DFT results

r2SCAN+rVV10 predicts that rhombohedral GeRb₃Se₈U₃ (R-3m, no. 166) has an average Bader charge of Rb of 0.80 e, an average Bader charge of U of 1.93 e, an average Bader charge of Ge of 0.76 e and an average Bader charge of Se of -1.12 e.